DFT results

With HSE06-D3(BJ)//r2SCAN+rVV10, we obtain for the reaction Cl* + SiH3Cl → H* + SiH2Cl2 on Cl-terminated Si0.5Ge0.5(100)-(2×1) (one Cl per dimer atom) (1.22 nm² cell) (remark: not checked against measurements; one random arrangement of the alloy) a ΔE_rxn (separated reactants → adsorbed products) of -0.20 eV, a reaction energy from the separated reactants to the separated products of -0.06 eV and a desorption energy of the gaseous by-product of 0.15 eV.
Calculations on the reaction Ta(NMe2)5 → Ta(NMe2)4* + NMe2* (Ta(NMe2)5 = pentakis(dimethylamido)tantalum) at a full inhibitor layer of bis(dimethylamino)dimethylsilane (bound by SiMe2(NMe2)2 → SiC4H12N* + C2H6N*; 1.3 per nm²), less one molecule per cell, on bare cubic TaN(100), distorted (1.54 nm² cell) with rev-vdW-DF2//r2SCAN+rVV10 (remark: not checked against measurements; its electronic state is in doubt; the ideal slab's distortion is peculiar to this cell) yield a ΔE_rxn (separated reactants → adsorbed products) of -1.45 eV.
With r2SCAN+rVV10, we obtain for the reaction O-H* + SiMe3(NMe2) → O-SiMe3* + HNMe2 (SiMe3(NMe2) = (dimethylamino)trimethylsilane) on a-Al2O3 with a surface OH coverage of 7.2 per nm² (1.11 nm² cell) (remark: not checked against measurements; one patch of a glass that a learned potential made; the slab has a lower form) a ΔE_rxn (separated reactants → adsorbed products) of -1.89 eV and a desorption energy of the gaseous by-product of 0.86 eV.
Calculations on the reaction C8H18O3P* + H2 → OctPO3H2 + H* at a full inhibitor layer of octylphosphonic acid (bound by OctPO3H2 → PC8H18O3* + ½ H2; 5.0 per nm²) on bare (100) face of TiN (1.78 nm² cell) with RPBE//r2SCAN+rVV10 (remark: r2SCAN+rVV10 missed its lab check on layers' densities and losses) yield a ΔE_rxn (separated reactants → adsorbed products) of 1.87 eV, a reaction energy from the separated reactants to the separated products of 0.35 eV and a desorption energy of the gaseous by-product of -1.52 eV.
Calculations on the reaction Hf(MeCp)2Me2 → Hf(MeCp)Me2* + MeCp* (Hf(MeCp)2Me2 = dimethylbis(methylcyclopentadienyl)hafnium) on Co(0001) (clean surface) (1.47 nm² cell) with r2SCAN+rVV10 (remark: not checked against measurements) yield a ΔE_rxn (separated reactants → adsorbed products) of -2.32 eV.
With r2SCAN+rVV10, we obtain for the reaction [C6H5S]* + Ru(tmm)(CO)3 → [C6H5S]Ru(tmm)(CO)2* + CO (Ru(tmm)(CO)3 = tricarbonyl(trimethylenemethane)ruthenium) at a full inhibitor layer of benzenethiol (bound by PhSH → C6H5S* + ½ H2; 1.9 per nm²) on Ru(0001) (clean surface) (1.57 nm² cell) (remark: not checked against measurements) a ΔE_rxn (separated reactants → adsorbed products) of -1.31 eV and a reaction energy from the separated reactants to the separated products of 0.43 eV.
Calculations on the reaction MoO2Cl2 → MoOCl2* + O* at a full inhibitor layer of (dimethylamino)trimethylsilane (bound by SiMe3(NMe2) → SiC5H14N* + ½ H2; 0.9 per nm²) on bare NiSi(010), in the setting Pnma, whose b is the shortest axis (1.13 nm² cell) with r2SCAN+rVV10 (remark: not checked against measurements; the slab has a lower form) yield a ΔE_rxn (separated reactants → adsorbed products) of -3.19 eV.
With optB88-vdW//r2SCAN+rVV10, we obtain for the reaction Ru(tmm)(CO)3 → Ru(tmm)(CO)2* + CO (Ru(tmm)(CO)3 = tricarbonyl(trimethylenemethane)ruthenium) on Si(100)-(2×1), with one Cl on each dimer atom (1.18 nm² cell) (remark: not checked against measurements) a ΔE_rxn (separated reactants → adsorbed products) of 0.92 eV, a reaction energy from the separated reactants to the separated products of 1.12 eV and a desorption energy of the gaseous by-product of 0.20 eV.